DFT results

Compound & Symmetry & Theory & Remark & Highest phonon wavenumber at q = 0 (without LO–TO splitting) [cm^-1] \\
\hline
orthorhombic CoMo$_2$ & No. 69 & GGA-PBEsol & without LO-TO splitting & 265 \\